First-principles data

BaAu2Ga2 (space group I4/mmm), Ag substitutional on Au (Ag_Au), 1 in 10 by HSE12s → electronic density of states near the Fermi level (within about 0.4 eV) 0.462 states/eV per atom
Pd5Au2Cu (space group I4/mmm), Pt substitutional on Pd (Pt_Pd) (next to 4 Au and 8 Pd), 1 in 20 by HSE06 hybrid DFT → electronic density of states near the Fermi level (within about 0.4 eV) 0.555 states/eV per atom
Ba2Pd3As3 (space group Immm), neutral Ba vacancy (V_Ba) (next to 6 As and 8 Pd), 32-atom cell by rev-vdW-DF2 → electronic density of states near the Fermi level (within about 0.4 eV) 0.473 states/eV per atom
famatinite Cu3SbS4 (space group I-42m), vanadium substitutional on Sb, 1 in 4 by DFT (PBEsol) (remark: doubtful: the average over energy may be far from the value at the Fermi level itself, and can even change the other way) → electronic density of states near the Fermi level (within about 0.4 eV) 0.340 states/eV per atom
Ca2PtGe2 (space group C2/m), Pb substitutional on Ge (Pb_Ge) (4-fold site), 1 in 12 by rMS-RPBEl → electronic density of states near the Fermi level (within about 0.4 eV) 0.412 states/eV per atom
MgWPd6 (space group P4/mmm) by r2SCAN+SOC → electronic density of states near the Fermi level (within about 0.4 eV) 0.403 states/eV per atom
La2Au3GaAl4 (space group P-4m2), neutral Al vacancy (site 3 of 3), 30-atom cell by MS-PBEl → electronic density of states near the Fermi level (within about 0.4 eV) 0.510 states/eV per atom
NaPt3O4 (space group Pm-3n), Pd substituting for Pt, 1 in 12 by BEEF-vdW → electronic density of states near the Fermi level (within about 0.4 eV) 0.339 states/eV per atom
Pt3CuAl8 (space group C2/m), Pb substituting for Pt (site 2 of 2), 1 in 9 by DFT (PBEsol) → electronic density of states near the Fermi level (within about 0.4 eV) 0.351 states/eV per atom
MnTe2 (space group Cmcm), Cr substitutional on Mn (Cr_Mn), 1 in 8 by r2SCAN+rVV10 → electronic density of states near the Fermi level (within about 0.4 eV) 0.331 states/eV per atom, spin polarization P close to the Fermi level -8.47 %, total spin magnetic moment of the cell 0.701 μB, largest atomic spin magnetic moment 3.657 μB
Sc2InS (space group R-3m), Br substitutional on S (Br_S), 1 in 7 by HSE06 hybrid DFT → electronic density of states near the Fermi level (within about 0.4 eV) 0.374 states/eV per atom
Sn5Ge4Si3 (space group Cm), neutral Ge vacancy (V_Ge) (next to 2 Ge and 2 Si), 36-atom cell by r2SCAN+SOC → electronic density of states near the Fermi level (within about 0.4 eV) 0.159 states/eV per atom
Li2CuAs (space group P-3m1), Na substitutional on Li (Na_Li), 1 in 36 by r2SCAN+SOC → electronic density of states near the Fermi level (within about 0.4 eV) 0.061 states/eV per atom
1T-PtSe2 (space group P-3m1), neutral O interstitial, 27-atom cell by r2SCAN+D3(BJ) → electronic density of states near the Fermi level (within about 0.4 eV) 0.178 states/eV per atom
BaLa8Ir4 (space group C2/m) by r2SCAN meta-GGA → electronic density of states near the Fermi level (within about 0.4 eV) 0.882 states/eV per atom
Ta4N5 (space group I4/m), Sb substitutional on Ta (Sb_Ta), 25% Sb by DFT-LDA → electronic density of states near the Fermi level (within about 0.4 eV) 0.262 states/eV per atom